Simulation summary

PBEsol predicts that Sr5EuMg2Ag4 in #139 has a lowest optical phonon at the zone centre (negative if imaginary) of 40.31 cm⁻¹. DD-RSH-CAM gives MgHg2Te3 in #44 a calculated smallest direct gap of 1.131 eV.